* isolated system of one neutral silver atom and one neutral barium atom, lowest-energy state found, zero impact parameter, as a function of c.m. collision energy: scalar-relativistic Hartree-Fock (remark: not checked against measurements) minimum approach distance at an energy of 1000 eV 0.732 angstrom, minimum approach distance at an energy of 3000 eV 0.528 angstrom
* the gas-phase dissociative electron attachment e⁻ + Si(OSiH3) → Si⁻ + SiH3O: CCSD(T)//ωB97X-D3(BJ) (remark: not checked against measurements) 0 K thermochemical limit for the reaction 3.82 eV
* amorphous Al2O3 surface with an OH density of 7.2 nm⁻², bis(ethylbenzene)molybdenum adsorbed on a full inhibitor layer of ethanol (bound by EtOH + OH* → C2H5O* + H2O; 5.4 per nm²), less one molecule per cell,, supercell area of 1.11 nm²: rev-vdW-DF2//r2SCAN+rVV10 (remark: not checked against measurements; crowded by its periodic images; one patch of a glass that a learned potential made; the slab has a lower form) non-dissociative adsorption energy (negative if bound) -0.84 eV
* Ir (space group Fm-3m), N-O pair, with N interstitial and O substituting off-center for Ir,, supercell, N_sites = 108: DFT-r2SCAN (remark: not checked against measurements; may include binding to the vacancy beside O; the interaction reaches far, so further shells and periodic images may matter) binding energy Eb in the most energetically favorable arrangement identified (positive values indicate attraction) 0.812 eV
* Lu,Ta co-doped antipolar orthorhombic Pbca Hf0.5Zr0.5O2 with 6.25% Lu and 6.25% Ta on the cation sites, zero stress, one Hf14Zr14Lu2Ta2O64 special quasirandom structure (SQS): r2SCAN+rVV10 cell volume normalised by the number of cation sites 33.27 Å^3
* IrAl (space group Pm-3m), free-standing 0.64 nm thick (110) film, 3 atomic layers, with 7.9 H atoms/nm² adsorbed in an ordered layer on the top face, 300 K, current along [1-10]: PBEsol on rescaled r2SCAN geometries (remark: not checked against measurements) ballistic conductance per unit width 4.33 G₀/nm, ballistic conductance per unit area 0.529 ×10¹⁵ S/m², ballistic conductance per unit area relative to bulk 1.65, electrical conductivity normalized to the bulk value for the same constant relaxation time 1.12, ballistic conductance ratio G/G_clean (same crystallographic direction) 0.612
* gas-phase reaction SiCl(CH3)3 + SiF(OSiH3)3 → SiF(CH3)3 + SiCl(OSiH3)3, second reactant: a molecular model of a fluoride; surface modeled: silica: CCSD(T)//ωB97X-D3(BJ) (remark: not checked against measurements) heat of reaction ΔH at 298 K 12.8 kJ/mol
* amorphous In-Ga-Zn-O (In:Ga:Zn = 2:1:1), 18 Ga atoms, defect-free, melt-quenched sample 5: DFT-r2SCAN (remark: not checked against measurements; a learned potential made the glass) atom-to-atom spread (1σ) of the initial-state Ga 1s shift 0.22 eV, lowest Ga 1s binding energy relative to the mean over Ga atoms (initial state) -0.64 eV, maximum ΔEB(Ga 1s) (initial-state, relative to the atoms' mean) 0.25 eV